DFT results

| formula | case | functional | remark | result |
|---|---|---|---|---|
| the reaction CH3CHCHCCH* → CH3CCHCCH* + H* on Mo(321) | - | r2SCAN+rVV10//rev-vdW-DF2 | not checked against measurements | reaction energy at infinite separation of the adsorbed species -0.67 eV |
| gaseous RhClBr | name: bromochlororhodium | ωB97M-V//ωB97X-D3(BJ) | not checked against measurements; a ground state's spin is unsure | adiabatic ionization potential 9.96 eV |
| Ga1 N1 | substitutional Ge on the N site, net magnetization 2 μB (q = +1), 1 μB (q = 0) | DD-r2SCAN + one-dimensional multiphonon theory with HSE06 coupling | from an extrapolated curve; such values missed their lab check badly, and real capture can be far faster | hole-capture cross section of the 0 charge state at 300 K, direct multiphonon process 6.5e-19 cm² |
| interstitial molecular H2 in amorphous indium zinc oxide (In:Zn = 1:2) | mean over sites beside voids | HISS | a learned potential made the glass; not checked against measurements | lowest single-hop barrier for H2 dissociation into a metal-bound H and a hydroxyl in charge state 0 0.47 eV; minimum energy barrier for one H2 hop to another site at charge 0 1.15 eV |